| Compound | Symmetry | Case | Theory | Remark | Result |
|---|---|---|---|---|---|
| the reaction AlCpI* → Al(Cp)* + I* on Al-terminated Al3Ti(110) | - | - | r2SCAN+rVV10//rev-vdW-DF2 | the same calculation in rev-vdW-DF2 missed its lab check; only an estimate, as no saddle converged | activation energy from the adsorbed reactant 0.29 eV |
| the gas-phase dissociative ionization e⁻ + TeO2 → TeO⁺ + O + 2 e⁻ | - | - | ωB97M-V//ωB97X-D3(BJ) | not checked against measurements | 0 K thermochemical threshold energy 12.90 eV |
| polar orthorhombic (Pca21) ZrO2 with Pb on 9.38% of the cation sites and compensating vacancies on 4.69% of the O sites | - | stress-free, one quasi-random Zr29Pb3O61 cell | r2SCAN+rVV10 | - | mass per unit volume 6.369 g cm⁻³; effective IR-active phonon frequency 283 cm^-1 |
| the reaction CHNH2* → NH2* + CH* on Pt(111) | - | - | rev-vdW-DF2 | not checked against measurements | reaction energy at infinite separation of the adsorbed species -0.07 eV |
| wurtzite-structure GaN with 33.3% of its cation sites occupied by Gd | - | (0001) monodomain film, in-plane biaxial strain -3%, a single quasi-random Ga32Gd16N48 configuration | r2SCAN+rVV10 | - | electronic (clamped-ion) part of the piezoelectric coefficient e33 -1.02 C m⁻²; e33, ionic part 1.71 C m⁻²; clamped-ion elastic stiffness C33 362 GPa |
| one Ca atom on free-standing monolayer 1H-WS2 with one W vacancy | - | - | RPBE on r2SCAN+rVV10 geometries | not checked against measurements; a trap on the path costs more to leave; leaving the opening costs more | Eb for penetration through the sheet, from the landing site 0.63 eV |
| RhSi | Pnma | (010) slab, axes: 5.6 × 3.1 × 6.4 Å | optB88-vdW//rev-vdW-DF2 | not checked against measurements | specific surface energy 1.9 J/m² |
| beta-Si3N4 | - | C–C complex (C_Si–C_Si), in the q = -2 charge state | r²SCAN | - | average partial charge from Bader analysis of 2 silicon atoms 3.2 Å away from the defect center 3.07 e; average partial charge from Bader analysis of 2 nitrogen atoms 3.4 Å away from the defect center -2.22 e; average partial charge from Bader analysis of 2 silicon atoms 4.3 Å away from the defect center 3.07 e; average partial charge from Bader analysis of 2 silicon atoms 4.4 Å away from the defect center 3.08 e; net atomic charge from Bader analysis for one N atom 5.0 Å from the center of the defect -2.32 e; net atomic charge from Bader analysis for one N atom 6.0 Å from the center of the defect -2.32 e |
| (N,N'-diisopropylacetamidinato)copper dimer adsorbed on bare Cu(111) | - | adsorbed as the whole molecule, 0.67 per square nanometre | r2SCAN+rVV10 | - | shortest bond from adsorbate Cu to surface Cu 2.53 Å; shortest adsorbate–surface N–Cu distance 2.30 Å; largest-magnitude change in Cu-N bond length on adsorption (signed) 0.092 Å; largest-magnitude change in C-N bond length on adsorption (signed) 0.040 Å; largest change in C–C bond distance upon adsorption -0.014 Å |
| ordered Hf0.5Zr0.5O2 | Pc | missing O atom, O site, 2 Hf + 2 Zr neighbours at a mean 2.19 Å, net moment 0 μB at charge 0 and 1 μB at charge -1, metastable form at charge 0 | r2SCAN + one-dimensional multiphonon theory with HSE06 coupling | from an extrapolated curve; near or past the s-wave limit, so it only shows fast capture; such values missed their lab check badly, and real capture can be far faster | direct multiphonon electron capture cross-section at 300 K, charge state 0 2.1e-15 cm² |
| the gas-phase reaction SiBr(CH3)3 → SiBr(CH3)2 + CH3 | - | - | a collision-limit estimate on r2SCAN-D4//PBE0-D3(BJ) with Lindemann falloff | not checked against measurements | common logarithm of an upper bound to k in s⁻¹ at 300 °C, N2 bath gas at 100 Pa -13.3 |
| pair of neutral Si and Sr atoms in vacuum | - | lowest electronic state found, relative to the separated-atom limit | scalar-relativistic r2SCAN | not checked against measurements | pair potential V(r) at r = 0.5 Å 1090.5 eV; pair potential V(r) at r = 0.6 Å 613.7 eV; pair potential V(r) at r = 0.7 Å 373.2 eV; pair potential V(r) at r = 0.8 Å 243.4 eV; pair potential V(r) at r = 0.9 Å 165.9 eV; pair potential V(r) at r = 1 Å 114.6 eV |
| reaction Mo(PhEt)2* → Mo(cyclo[C(CHCH3)CHCHCHCHCH])(PhEt)* + H* on Mo(110) precovered with 4.6 CN per nm² | - | 1.75 nm² cell, PhEt: ethylbenzene | harmonic transition-state theory on r2SCAN+rVV10//rev-vdW-DF2 | the same calculation in rev-vdW-DF2 missed its lab check on clean surfaces' barriers; any barrier to entering the layer is left out | log10 of the reactive sticking coefficient at 300 °C, neglecting site blocking by the layer 0.0 |
| H⁻ production by DEA to gas-phase SnH2(NH2) with SnH(NH2) as the neutral fragment | - | - | PBE0-D3(BJ)//ωB97X-D3(BJ) | not checked against measurements | 0 K thermochemical threshold energy 0.91 eV |
| wurtzite-structure AlN with 16.7% of its cation sites occupied by Lu | - | (0001) film, biaxial strain ε = +1%, one Al40Lu8N48 quasirandom cell, lowest-lying unconstrained +P to −P path found, 48 f.u. | HSE06 on r2SCAN+rVV10 geometries | - | calculated band gap Eg (at the transition state) 4.3 eV |
| transformation of SiF2(CH2SiH3)2 plus H2O into SiH3(CH3) plus SiF2(OH)(CH2SiH3) under aqueous conditions | - | 1 M undissociated species in pure water, implicit solvent only | ωB97M-V/C-PCM//B3LYP-D4 | checked against only a few measurements | change in Gibbs energy on reaction at 25 °C -100.7 kJ/mol |
| hydroxylated α-Al2O3(0001), with 15.3 bridging OH per nm² | - | reaction O-H* + O-GaMe2* → (O)2GaMe* + CH4 (later ligand exchange; following O-H* + GaMe3 → O-GaMe2* + CH4; the grafted Ga is bonded to one O and one OH of the surface), 1.37 nm² cell | rev-vdW-DF2//r2SCAN+rVV10 | not checked against measurements | reaction energy ΔEr to the isolated products -0.45 eV; reaction energy to the adsorbed products, before desorption -0.61 eV; energy required to desorb the gaseous product 0.16 eV |
| gas-phase ion-pair formation e⁻ + InCp → In⁺ + Cp⁻ + e⁻ | - | - | CCSD(T)//ωB97X-D3(BJ) | not checked against measurements | 0 K thermochemical threshold energy 7.18 eV |
| In-Ga-Zn oxide (amorphous, 5:1:6 metal atomic ratio) | - | O atom (bonded to 1 In and 3 Zn; 2.81 Å from the defect) at interstitial H (charge -1; as H on metal; nearest metals Zn at 1.9 Å, In at 2.0 Å, In at 2.2 Å, Zn at 3.2 Å and Ga at 3.3 Å) | r²SCAN | not checked against measurements; a learned potential made the glass; usually not the lowest form at this charge; without the cell's charged background, about 0.2 eV higher per unit of positive charge; with the core hole its sign may differ | O 1s binding energy shift in the initial-state approximation, relative to the O mean in the pristine film 0.18 eV; initial-state chemical shift of the O 1s XPS binding energy from the same atom's defect-free value -0.16 eV |
| pair of neutral He and W atoms in vacuum | - | μ < 0 if W is δ−, lowest-energy electronic solution found | scalar-relativistic r2SCAN | - | dipole moment function μ(R) at R = 0.1 Å 0.23 D; dipole moment function μ(R) at R = 0.125 Å 0.27 D; dipole moment function μ(R) at R = 0.15 Å 0.29 D; dipole moment function μ(R) at R = 0.2 Å 0.36 D; dipole moment function μ(R) at R = 0.25 Å 0.47 D; dipole moment function μ(R) at R = 0.3 Å 0.60 D |
| gas-phase reaction SiI3OCH(CH3)2 → CH3CHCH2 + SiI3OH | - | - | transition-state theory on CCSD(T)//PBE0-D3(BJ) with Lindemann falloff | the same calculation in ωB97M-V missed its lab check on main-group rates | base-10 logarithm of the reaction rate constant in s⁻¹ at 300 °C in N2 at 100 Pa -6.6 |
| the reaction RuO3* → RuO2* + O* on Ru(0001) precovered with 15.7 Si per nm² | - | 1.02 nm² cell | harmonic transition-state theory on RPBE//rev-vdW-DF2 | the barrier may be far too high, as the path may not begin at the reactant's lowest pose; the layer is metastable; only an estimate, as no saddle converged | lg(k_rev/s⁻¹) at 300 °C, site-normalised, unit coverages 1.5; log10 of the reactive sticking coefficient at 300 °C 0.0 |
| tetragonal (P42/nmc) ZrO2 doped with 18.8 at.% Si (cation basis) | - | zero stress, one Zr26Si6O64 special quasirandom structure (SQS) | r2SCAN+rVV10 | the tetragonal cell is distorted, and is tetragonal only on average | average Bader charge of Si 3.31 e; average Bader charge of Zr 2.69 e; average Bader charge of O -1.40 e |
| bond-breaking step that turns adsorbed CH2N into adsorbed HCN plus hydrogen adatom on Al/Co-terminated CoAl(110) | - | - | harmonic transition-state theory on optB88-vdW//rev-vdW-DF2 | the same calculation in rev-vdW-DF2 missed its lab check on barriers | log10 of the forward rate constant in s⁻¹ at 200 °C 4.4; log10 of the forward rate constant in s⁻¹ at 300 °C 6.0; log10 of the forward rate constant in s⁻¹ at 400 °C 7.1; lg(k_rev/s⁻¹) at 300 °C, site-normalised, unit coverages 2.2 |
| bare (-111)-oriented monoclinic HfO2 surface | - | ordered monolayer of the thiol C8H18S (R-SH → RS* + H*, R = octyl, H* on a surface anion), surface density 2.29 molecules per nm², 1 in each cell | BEEF-vdW on rev-vdW-DF2 geometries | this kind of calculation missed its lab check; such changes were mostly too negative | work function shift ΔΦ on coating (vacuum-level step, excluding band bending) -0.81 eV |
| hexagonal GaN | - | diffusion of interstitial Ti, path: the lowest for long-range travel within one plane, charge +3 | HSE06 | not checked against measurements | activation energy for migration 2.01 eV; volume of migration, defined as +∂Em/∂p 3.8 Å3 |
| BaNi2Ge2 | I4/mmm | r2SCAN structure | HSE06 + Boltzmann transport with a constant mean free path | the same calculation in r2SCAN missed its lab check; so anisotropic that a polycrystal's value can lie far from the mean | low-field ordinary Hall constant at 295 K for a field applied along the a direction (positive if hole-like) 1.80 ×10⁻¹⁰ m³/C; 295 K low-field ordinary Hall coefficient (B along c, electrons negative, holes positive) 0.118 ×10⁻¹⁰ m³/C; directionally averaged low-field Hall coefficient R0 at T = 295 K 1.24 ×10⁻¹⁰ m³/C |
| CH3I adsorbed on Co/Si-terminated CoSi2(110) | - | - | r2SCAN+rVV10//rev-vdW-DF2 | the same calculation in rev-vdW-DF2 missed its lab check | energy of adsorption (negative = exothermic) -0.89 eV; E_f [CH4(g)/HI(g)/H2(g) reference] -0.16 eV |
| reaction Ir(hfac)(CO)2* → Ir(hfac)(CO)* + CO* on Ir(211) | - | hfac: hexafluoroacetylacetonate | harmonic transition-state theory on optB88-vdW//rev-vdW-DF2 | the same calculation in rev-vdW-DF2 missed its lab check on barriers | log10 of the forward rate constant in s⁻¹ at 200 °C 12.8; log10 of the forward rate constant in s⁻¹ at 300 °C 12.8; log10 of the forward rate constant in s⁻¹ at 400 °C 12.8; lg(k_rev/s⁻¹) at 300 °C, site-normalised, unit coverages 6.3; log10 of the reactive sticking coefficient at 300 °C 0.0 |
| the gas-phase dissociative electron attachment e⁻ + SiH(NH2)2 → SiH(NH2)⁻ + NH2 | - | - | PBE0-D3(BJ)//ωB97X-D3(BJ) | not checked against measurements | 0 K thermochemical threshold energy 2.80 eV |
| electron-impact ion-pair formation from gas-phase InHI giving InI⁺ and H⁻ | - | - | CCSD(T)//ωB97X-D3(BJ) | not checked against measurements | 0 K thermochemical threshold energy 8.87 eV |
| neutral loss of OH on electron ionization of gaseous NiCl(OH) (products: NiCl⁺ + OH + 2 e⁻) | - | - | B2GP-PLYP-D3(BJ)//ωB97X-D3(BJ) | not checked against measurements | 0 K thermochemical threshold energy 12.94 eV |